| crystal | case | method | remark | result |
|---|---|---|---|---|
| hexagonal GaN (P63mc) with Ge substituting for 6.25% of the Ga atoms (2.7×10²¹ cm⁻³) | neutral dopants in a periodic supercell, lattice constants fixed at the undoped r2SCAN values, 3m site symmetry | r2SCAN meta-GGA | not checked against measurements | avg. NN bond length at the Ge atom 1.909 Å; displacement Δr of Ge relative to the host lattice site 0.00 Å; mean radius R_1 of the replaced atom's first coordination shell in the dopant-free host 1.948 Å |
| SnO₂ (tetragonal, P42/mnm) with 4.17% Ge occupancy of the Sn site (1.1×10²¹ cm⁻³) | periodic array of neutral dopants, at the undoped r2SCAN lattice, site symmetry mmm | r2SCAN meta-GGA | not checked against measurements | avg. NN bond length at the Ge atom 1.943 Å; shortest nearest-neighbour bond length at the germanium atom 1.939 Å; maximum Ge–ligand bond length 1.950 Å; displacement Δr of Ge relative to the host lattice site 0.00 Å; mean radius R_1 of the replaced atom's first coordination shell in the dopant-free host 2.064 Å |